Crystal  Space group  System  lab value  Method  Remark  Result
rhombohedral InScS₂  R3m  -3.6% biaxial strain in the (0001) plane  -  HSE06 hybrid DFT  -  volume 21.5 Å³ per atom
trigonal ZrTi₂Sr₃O₉  P-3m1  +2.4% biaxial strain in the (0001) plane, other dimensions held  -  r2SCAN meta-GGA  -  calculated smallest direct gap 2.656 eV
tetragonal AlAgSe₂  P-4m2  -1.2% biaxial strain in the (001) plane  unstrained AlAgSe2 (chalcopyrite, I-42d): density 5.07 g/cm³ (X-ray)  r2SCAN meta-GGA  -  lattice constant a 3.891 Å; lattice constant c 6.419 Å; density 5.003 g/cm³; mean distance to the nearest neighbour 2.465 Å; shortest distance from Al to its first shell of neighbours 2.404 Å; longest distance from Al to its first shell of neighbours 2.404 Å
monoclinic In₂SiGeO₇  P2₁  -  -  HSE06 hybrid DFT  -  calculated band gap 4.19 eV
monoclinic Nb₂Mg₂S₇  C2/m  -  -  SevenNet-0 (machine-learned potential)  without LO-TO splitting  top optical phonon 487 cm⁻¹
monoclinic AlGaZnS₂O₂  C2  -  -  HSE06 hybrid DFT  -  mean distance from S to its 3 nearest neighbours 2.277 Å; mean distance from O to its 3 nearest neighbours 1.911 Å
orthorhombic Si₂CN₄  Aea2  -0.5% biaxial strain in the (001) plane  -  r²SCAN+D4  -  energy relative to the unstrained cell 0.780 meV/atom; mean in-plane stress, positive in tension -1.877 GPa
CsPbCO3F  P-6m2  -  -  SevenNet-0 (machine-learned potential)  -  energy of formation -1.84 eV per atom
monoclinic ordered BaIn₀.₅Al₁.₅  Cm  -  -  rev-vdW-DF2  doubtful: it includes the strain energy of another functional's geometry  energy of formation -0.36 eV per atom
rhombohedral Au₂InSb  R-3m  +1.6% uniaxial strain along [1-100]  -  HSEsol  -  volume 22.1 Å³ per atom
BaIr2Co  R3m  -  -  r²SCAN+rVV10  -  net moment 0.63 μB per atom
triclinic PbIn₂CaI₃Br₃  P1  -  -  DFT (PBEsol)  -  transverse speed of sound in a polycrystal 1.012 km/s; elastic Debye temperature 100.4 K
rhombohedral LaBr₂I  R-3m  -  -  r2SCAN meta-GGA  doubtful: it includes the strain energy of another functional's geometry  energy of formation -2.08 eV per atom
HfSiGe2O8  P2/m  -  -  r2SCAN meta-GGA  -  density 6.847 g/cm³; mean distance to the nearest neighbour 1.866 Å; lattice constant a 4.436 Å; lattice constant b 2.915 Å; lattice constant c 8.999 Å; β of the conventional cell 90.25 °
orthorhombic CsFr₃Br₄Cl₄  Amm2  -  -  PET-MAD-S 1.6 (machine-learned potential)  -  bulk modulus 15 GPa
monoclinic Ga₃ScSe₄Te₂  C2  -  -  DFT (PBEsol)  -  density of states within about 0.4 eV of the Fermi level 0.372 states/eV per atom; highest zone-centre vibration of the computed cell 240.8 cm⁻¹
monoclinic GaAl₂InP₂Sb₂  Pm  -  -  MS0  -  volume 26.0 Å³ per atom
hexagonal VNbTaN₃  P-6  -  -  DFT (PBEsol)  -  lowest optical phonon at the zone centre (negative if imaginary) 189.9 cm⁻¹; resistivity from phonons at 300 K (in the basal plane) 20.53 μΩ cm; resistivity from phonons at 300 K (along c) 27.13 μΩ cm; electron-phonon coupling constant λ 0.187; electrons' mean free path at 300 K 14.01 nm
orthorhombic AlMoTi₂N₂  Imm2  -  -  DFT (PBEsol)  without LO-TO splitting  top optical phonon 675 cm⁻¹
rhombohedral TaAgF₆  R-3m  -  -  SevenNet-l3i5 (machine-learned potential)  -  lowest optical phonon at the zone centre (negative if imaginary) -29.12 cm⁻¹
MAX-phase GaNb₂C  -  +1.5% biaxial strain in the (0001) plane  -  MACE-MPA-0 (machine-learned potential)  -  energy relative to the unstrained cell 5.049 meV/atom; mean in-plane stress, positive in tension 3.558 GPa
tetragonal GaYNa₂S₄  I-4  -  -  DFT (PBEsol)  doubtful: it relaxed to a cell whose proportions differ from the given one's by over 8%  elastic constant C11 63.08 GPa; elastic constant C12 27.21 GPa; elastic constant C13 26.19 GPa; elastic constant C33 17.36 GPa; elastic constant C44 9.14 GPa
trigonal ordered Rb₀.₅K₂.₅P  P3m1  -0.75% biaxial strain in the (0001) plane  -  Hartree-Fock  -  energy relative to the unstrained cell 0.505 meV/atom; mean in-plane stress, positive in tension -0.275 GPa
hexagonal ZrHfSbN  P-6m2  -  -  DFT (PBEsol)  -  density of states within about 0.2 eV of the Fermi level 0.460 states/eV per atom; shear modulus (Hill average) 65.00 GPa; Young's modulus (Hill average) 171.9 GPa; elastic constant C11 203.6 GPa; elastic constant C12 128.5 GPa; elastic constant C13 133.3 GPa